Computed values

Q: What does RPBE//rev-vdW-DF2 give for the reaction MoCl4* + H* → MoCl3* + HCl* on Si-terminated tetragonal MoSi2(112) precovered with 7.3 H per nm² (1.24 nm² cell) (remark: the barrier may be too high, as the path starts above the reactants' lowest state; the surface itself rearranges; the layer rearranges into a higher form than its reference, and a lower one may exist; the barrier may be too low, as DFT didn't follow the whole path; only an estimate, as no saddle converged)?
A: The activation barrier from the separately adsorbed reactants is 1.66 eV and the energy of the transition state less that on the clean surface, both relative to the gas is 1.42 eV.